First-principles data

Calculations on the reaction [C2H6N]* + Ru(PhEt)(Et-chd) → [C2H6N]Ru(PhEt)* + Et-chd (Ru(PhEt)(Et-chd) = (1-ethyl-1,4-cyclohexadiene)(ethylbenzene)ruthenium) at a full inhibitor layer of bis(dimethylamino)dimethylsilane (bound by SiMe2(NMe2)2 → SiC4H12N* + C2H6N*; 1.1 per nm²), less one molecule per cell, on bare TiN(100) (1.78 nm² cell, gas at 10 Pa) with transition-state theory on optB88-vdW//r2SCAN+rVV10 (remark: not checked against measurements; from a constrained structure, not a true saddle; its electronic state is in doubt; with estimated vibrations) yield a log10[k(250 °C)/s⁻¹] for the adsorbed precursor state reacting of -22.5.

Calculations on the reaction RuO4 → RuO3* + O* at a full inhibitor layer of butyl(dimethylamino)dimethylsilane (bound by SiMe2(nBu)(NMe2) → SiC8H20N* + ½ H2; 1.9 per nm²), less one molecule per cell, on pristine Ru(0001) (simulation cell cross-section 1.57 nm²) with rev-vdW-DF2//r2SCAN+rVV10 (remark: not checked against measurements; its electronic state is in doubt) yield an energy change of reaction from isolated reactants to adsorbed products of -4.74 eV.

Calculations on the vapor-phase conversion of GeCl4 and Si2H6 into GeHCl3 and SiH3SiH2Cl by exchange of ligands with ωB97X-D3(BJ) yield a molar reaction entropy ΔrS at T = 298 K and p = 1 bar of 29.0 J/(mol K) and a zero-point vibrational energy contribution to the heat of reaction of 3.0 kJ/mol.

With PBEsol, we obtain for Al (space group Fm-3m) (in biaxial tension in (110), equal strains in the plane, free along its normal) a mean in-plane Cauchy stress at a biaxial strain of 12% of 10.3 GPa.

Calculations on gaseous HfCl(OEt)⁺ (doublet, cation of: chloro(ethoxo)hafnium) with ωB97X-D3(BJ) yield a net Hirshfeld charge on the Hf atom of 1.05 e, a net Hirshfeld charge on the Cl atom of -0.07 e, a Hirshfeld group charge q(OEt) of 0.02 e, a Hirshfeld spin population on the Hf atom of 0.97, a Hirshfeld spin population on the Cl atom of 0.02 and a Hirshfeld spin population on the ethoxy ligand of 0.01.

With r2SCAN+rVV10//rev-vdW-DF2, we obtain for the sublimation 1/2 Cu2(C5H10NSe2)4(s) → CuC10H20N2Se4(g) (C5H10NSe2 has SMILES CCN(CC)C(=[Se])[Se-]) (molecular crystal, space group P21/c, 2 formula units per primitive cell) (remark: the same calculation in rev-vdW-DF2 missed its lab check on differences between like compounds) a sublimation energy excluding zero-point and thermal contributions of 177.6 kJ/mol and a heat of sublimation at 298 K (approximated as static energy − 2RT) of 172.7 kJ/mol.

Calculations on the 12 O atoms (those within 4 Å of the defect) at an O vacancy holding one H (charge +1; as H on metal; the missing O was bonded to 4 In; nearest metals In at 2.1 Å, In at 2.2 Å, In at 2.6 Å, In at 3.0 Å and In at 3.5 Å) in amorphous In-Zn oxide (In:Zn = 2:1) with r²SCAN (remark: not checked against measurements; a learned potential made the glass; without the cell's charged background, about 0.2 eV higher per unit of positive charge) yield an average O 1s XPS binding-energy shift (initial-state approximation, referenced to the same atoms without the defect) of 0.09 eV.

With harmonic transition-state theory on RPBE//rev-vdW-DF2, we obtain for MoO(N(CH3)2)* → MoO* + N(CH3)2* on the Mo(110) surface (remark: no saddle, as the path falls straight to the products) a log10 of the forward rate constant in s⁻¹ at 200 °C of 5.8, a log10 of the forward rate constant in s⁻¹ at 300 °C of 7.0, a log10 of the forward rate constant in s⁻¹ at 400 °C of 7.8 and a log10(k_rev/s⁻¹) at 300 °C, per site at unit coverages of 10.3.